Calculated properties

At the GGA-PBEsol level, rhombohedral Be₆NiZn(112̄0) surface (R3̄m) (film thickness 9.2 Å) shows a calculated bandgap of 0.0 eV.
At the r²SCAN level, hexagonal NbMoSi(101̄0) surface (P6̄2m) (film thickness 11.9 Å) shows a calculated bandgap of 0.0 eV.